{"compound": "CsCu2Cl3", "space_group": "Cmcm", "system": "under biaxial strain of +3% in the (001) plane", "method": "DFT (r2SCAN)", "longest Cs bond length in the first coordination shell [Å]": 3.614, "out-of-plane strain ε⊥ for the (001) orientation [%]": -2.275}